First-principles data

According to DD-r2SCAN, antisite Ga on the Zn sublattice next to an In vacancy defect (Ga(Zn)–Vac(In)) in monoclinic indium gallium zinc oxide (P2/m) (cation-ordered structure, lowest-energy configuration for each charge state) (remark: not checked against measurements) has a relaxation volume (charge state -1, electron reservoir at the VBM) of -0.3 Å^3 and a relaxation volume (charge state -1, electron reservoir at the CBM) of -4.0 Å^3.

According to DFT-PBEsol, Li on Ti's site in rock-salt TiN (Fm-3m) (remark: not checked against measurements) has a relaxation volume of -2.0 Å^3, a slope of the defect formation energy versus biaxial strain in the (001) plane (tensile positive) of 60 meV/% and a formation energy change per unit tensile strain under [100] uniaxial stress of 25 meV/%.

At the hybrid DFT (HSE06) level, interstitial Al in CuAu-I ordered InGaAs2 (P-4m2) (an ordered alloy, in the lowest form on its migration path) (remark: not checked against measurements) shows a relaxation volume (charge state +3, electron reservoir at the VBM) of 28.0 Å^3 and a relaxation volume (charge state +3, electron reservoir at the CBM) of 77.9 Å^3.

According to DFT (r2SCAN), In on Si's site in C54 TiSi2 (Fddd) (remark: not checked against measurements) has a relaxation volume of 11.2 Å^3, a slope of the defect formation energy versus biaxial strain in the (001) plane (tensile positive) of -162 meV/% and a formation energy change per unit tensile strain under [100] uniaxial stress of -79 meV/%.

According to DFT (r2SCAN), Si at the Al position (Si(Al)) in tetragonal niobium trialuminide (I4/mmm) (Wyckoff position 2b (Al), D0_22 phase) has a point-defect relaxation volume from a 256-site supercell calculation of -3.2 Å^3, a distance from the point-defect atom to the closest niobium atom of 2.64 angstrom and a Bader charge on the Si point-defect atom of -1.03 e.

According to DD-r2SCAN, Y at the Ga position (Y(Ga)) in wurtzite gallium mononitride (lowest formation energy configuration for each q) (remark: not checked against measurements) has a relaxation volume in charge state 0 of 11.3 Å^3, a slope of the defect formation energy versus biaxial strain in the (001) plane (tensile positive) for charge state 0 of -268 meV/% and a strain coefficient of the formation energy for uniaxial stress along [100], tension positive, charge state q = 0 of -90 meV/%.

At the HSEsol level, substitutional Co (Co(Si)) in diamond cubic elemental silicon (Fd-3m) (lowest formation energy configuration for each q) shows a relaxation volume (charge state -2, electron reservoir at the VBM) of -1.7 Å^3, a relaxation volume (charge state -2, electron reservoir at the CBM) of 3.7 Å^3, a slope of defect formation energy vs. (001) biaxial tensile strain, charge state -2, Fermi level at VBM of 13 meV/% and a strain derivative of the defect formation energy under uniaxial tension along [110], charge state -2, Fermi level at the VBM of 6 meV/%.

According to hybrid DFT (HSE06), substitutional Se (Se(C)) in cubic carbon (Fd-3m) (lowest formation energy configuration for each q) has a relaxation volume (charge state +2, electron reservoir at the VBM) of 11.2 Å^3, a relaxation volume (charge state +2, electron reservoir at the CBM) of 12.9 Å^3, a slope of defect formation energy vs. (001) biaxial tensile strain, charge state +2, Fermi level at VBM of -579 meV/% and a strain derivative of the defect formation energy under uniaxial tension along [110], charge state +2, Fermi level at the VBM of -286 meV/%.

At the DFT (r2SCAN) level, Zr at the Y position (Zr(Y)) in cubic yttrium sesquioxide (Ia-3) (lowest formation energy configuration for each q) (remark: not checked against measurements) shows a relaxation volume (charge state +1, electron reservoir at the VBM) of -7.1 Å^3, a relaxation volume (charge state +1, electron reservoir at the CBM) of -2.8 Å^3, a (dE_f/dε_∥)_min over orientations, (001) biaxial strain, tension positive, q = +1, EF = E_VBM of 63 meV/%, a biaxial strain coefficient of the defect formation energy ((001) plane, tensile positive), highest value over all orientations, charge state +1, Fermi energy at the valence-band edge of 68 meV/%, a lowest slope of formation energy vs. tensile strain among defect orientations, uniaxial stress along [110], charge +1, Fermi level at the valence band maximum of 13 meV/% and an upper limit over orientations of the formation energy vs. tensile strain slope, uniaxial stress along [110], charge +1, Fermi energy at the valence band edge of 38 meV/%.

According to RPBE, interstitial B in Rh (Fm-3m) (in the lowest form on its migration path) (remark: the same calculation in PBEsol missed its lab check) has a relaxation volume of 9.0 Å^3.

At the DFT (r2SCAN) level, antisite Al on the Ru sublattice (Al(Ru)) in tetragonal Ru2Al3 (I4/mmm) shows a point-defect relaxation volume from a 125-site supercell calculation of 4.1 Å^3.

At the DFT (r2SCAN) level, substitutional In (In(Au)) in cubic gold (Fm-3m) (remark: the same calculation in PBEsol missed its lab check) shows a relaxation volume of 3.1 Å^3, a slope of the defect formation energy versus biaxial strain in the (111) plane (tensile positive) of -16 meV/% and a formation energy change per unit tensile strain under [100] uniaxial stress of -2 meV/%.

According to DFT (r2SCAN), S on Al's site in B2 NiAl (Pm-3m) (remark: not checked against measurements) has a relaxation volume of 1.0 Å^3, a slope of the defect formation energy versus biaxial strain in the (001) plane (tensile positive) of -8 meV/% and a formation energy change per unit tensile strain under [100] uniaxial stress of -2 meV/%.

According to DFT (r2SCAN), Na at the Hf position (Na(Hf)) in monoclinic hafnium(IV) oxide (P21/c) (lowest formation energy configuration for each q) (remark: not checked against measurements) has a relaxation volume (charge state -3, electron reservoir at the VBM) of 9.9 Å^3, a relaxation volume (charge state -3, electron reservoir at the CBM) of 7.3 Å^3, a slope of defect formation energy vs. (001) biaxial tensile strain, charge state -3, Fermi level at VBM of -224 meV/% and a strain derivative of the defect formation energy under uniaxial tension along [100], charge state -3, Fermi level at the VBM of -166 meV/%.

At the DFT (r2SCAN) level, Si at the Zr position (Si(Zr)) in monoclinic zirconium(IV) oxide (lowest formation energy configuration for each q) (remark: not checked against measurements) shows a relaxation volume in charge state 0 of 3.5 Å^3, a slope of the defect formation energy versus biaxial strain in the (001) plane (tensile positive) for charge state 0 of 141 meV/% and a strain coefficient of the formation energy for uniaxial stress along [100], tension positive, charge state q = 0 of 12 meV/%.

According to DFT (r2SCAN), substitutional Ir (Ir(Cu)) in cubic copper (Fm-3m) (remark: the same calculation in PBEsol missed its lab check) has a relaxation volume of 3.8 Å^3, a slope of the defect formation energy versus biaxial strain in the (111) plane (tensile positive) of -50 meV/% and a formation energy change per unit tensile strain under [100] uniaxial stress of -7 meV/%.